Simulation summary

We ran r2SCAN on r2SCAN+rVV10 geometries on a surface Ni atom (bonded to 4 Si, and to C and Pt of the adsorbate; 0.3 Å above the adsorbate-free surface's top heavy atom) beside reacted Pt(MeCp)Me3 (split into C2H6Pt (on Ni and Si), C6H7 (on Ni and Si) and CH3 (on Si)) on clean NiSi(010) (Pnma setting, b the shortest axis) (coverage 0.89 per nm²) (remark: the thin slab distorts; the surface is metastable, as it has a lower form; other products may be lower) and found that its ground-state q_Bader(Ni) is -0.33 e and its Bader charge on core-ionised Ni, counting the hole's positive charge is 0.03 e.

When Ni diffusion via vacancies in wolfram (W) in Pm-3n (on W's site, paired with a vacancy of W) is calculated with r2SCAN meta-GGA, the nickel Bader net charge in the minimum-energy state is -0.60 e, the magnetic moment of the nickel atom in the minimum-energy configuration is 0 Bohr magnetons, the defect relaxation volume in the ground state is -12.0 Å3 and the closest Ni-W contact in the lowest-energy structure is 2.74 Å.